First-principles data

Task: estimate the PBEsol result for Co4ZnSi3 (space group R3) (-2.4% biaxial strain in the (0001) plane).
Answer: total magnetic moment per atom 0.12 μB per atom